Computed values

Ruddlesden-Popper Ba5Zr4O13 (stress-free, space group C2/c, the ideal Ruddlesden-Popper cell's axes a ≤ b) was studied in DFT-LDA (remark: not checked against measurements; its symmetry isn't settled), where its average cation–anion–cation bond angle between linked octahedra equals 172.2 deg and its maximum lattice angle deviation from 90° equals 0.2 deg.

Within r²SCAN+rVV10, SrTiO₃ (perovskite, 8 f.u. cell, 4 Ca in place of Sr, 4 Hf in place of Ti) (single quasirandom supercell with P1 symmetry at zero stress, pseudocubic axes a, b, c from shortest to longest) (remark: not checked against measurements; the perovskite cell's tilts and polarity may come from its cation order) is found to have an average cation–anion–cation bond angle between linked octahedra of 156.3 deg and a maximum lattice angle deviation from 90° of 0.5 deg.